Simulation summary

r2SCAN+rVV10 gives thorutite (ThTi2O6) a density of 6.12 g/cm³, an energy above competing phases of 10 meV/atom and a cohesive energy of 7.36 eV/atom. Experimentally, it has a density of 6.08 g/cm³ (β, brannerite, single crystal, from lattice constants, X-ray).
r2SCAN+rVV10 predicts that Pd2CuAl4 [#123] has a net magnetic moment of 0.00 μB/atom.
DFT (r2SCAN) predicts that Al4SiC4 [#186] has a formation energy of -0.19 eV/atom.
DFT (r2SCAN) gives the (100) face of spinel MgSc2S4 (remark: may be polar) a surface energy of 0.89 J/m2.
the RPA on formation and cohesion (on r2SCAN's orbitals) gives C54 TiGe2 [Fddd] (remark: from hcp Ti) a formation energy by the RPA of -0.38 eV per atom.
r2SCAN+rVV10 predicts that La2SnS5 [#55] has a formation energy of -1.82 eV/atom.
hybrid DFT (HSE06) gives InAsSe [#62] a calculated least direct gap of 1.20 eV and a calculated band gap with spin-orbit coupling of 1.18 eV.
DFT (r2SCAN) gives MgHf2Ni9 [#166] a largest atomic moment of 0.26 μB, a magnetisation of 0.10 T, a size of the spin polarisation at Fermi level of 74 % and a lead of parallel spins over the best other order of 6 meV per magnetic atom.
hybrid DFT (HSE06) gives InGaTe3 [Cc] a calculated band gap of 1.37 eV.
hybrid DFT (HSE06) predicts that Ba5Si2N6 [P212121] has a calculated band gap of 2.47 eV.
r2SCAN, against HSE06's band edges gives palladium on the gallium site in ordered Ga0.25Al0.75N [#6] a defect's donor level, below the conduction-band bottom of 3.61 eV, a defect's acceptor level, above the valence-band top of 2.66 eV and a defect's deepest level, from the nearer band edge of 2.27 eV.
DFT (r2SCAN) gives Ta8Ru [#139] a bulk modulus of 216 GPa.
hybrid DFT (HSE06) predicts that Nd3FeO6 [#36] has a density of 6.49 g/cm³ and an energy above competing phases of -3 meV/atom.
DFT (r2SCAN) predicts that Ti2ZnIn [#123] has a volume of 17.4 Å³/atom.
DFT (r2SCAN) predicts that the (121) face of YMn2B6 [#71] (remark: on (121), next to Mn) has a barrier to splitting adsorbed H2 in r2SCAN of 0.05 eV and a transition-state energy for splitting H2 in r2SCAN of -0.12 eV.
DFT (r2SCAN) predicts that Ir2In3 [#164] has a volume of 19.4 Å³/atom.